We ran r²SCAN on LiAuTe (F-43m, no. 216) and found that its net spin moment is 0.0 μB per atom.